First-principles data

## cubic CePt2 in Fd-3m
PBE results
volume: 20 Å³/atom

## monoclinic ZnMnGe2O6 in C2/c
r²SCAN+U+rVV10 results
largest atomic moment: 4.22 μB
magnetisation: 0.00 T
lead of parallel spins over the best other order: -14 meV per magnetic atom

## β-selenium dioxide in Pmc21
r²SCAN+rVV10 results
formation energy: -0.7 eV/atom
lab value: SeO2 (P42/mbc): formation enthalpy -230 kJ/mol, or -0.795 eV/atom (298 K)

## monoclinic NdTcB2O8 in C2
r²SCAN+rVV10 results
formation energy: -2.5 eV/atom

## cubic TlBa2NbO6 in Fm-3m
PBE results
formation energy: -2.3 eV/atom

## tetragonal Cs2EuAlO4 in I-4
PBEsol results
PBEsol gap of the bands other than f, at the valence in the Hubbard-I limit: 3.4 eV

## orthorhombic KYZrS4 in Pmma
r²SCAN+rVV10 results
density: 2.98 g/cm³
energy above competing phases: 3 meV/atom
cohesive energy: 5.39 eV/atom

## cubic cobalt orthoborate in I-43m
r²SCAN+U results
largest atomic moment: 2.49 μB
magnetisation: 0.00 T
lead of parallel spins over the best other order: -33 meV per magnetic atom